Simulation summary

* zinc-blende GaAs [F-43m], vacancy of As, charge 0, spin 1/2, about Cs symmetry, nucleus: As with 4 Ga at 2.44 to 2.48 Å, 2.48 Å from the atom with the most spin, mean of 2 alike: DD-PBE0 on HSE06 geometries (remark: this charge is never the stable one; the isotropic part lacks core polarization) A_iso(⁷⁵As) 116 MHz, axial component T of the As-75 hyperfine tensor (A∥ = a_iso + 2T) 16.8 MHz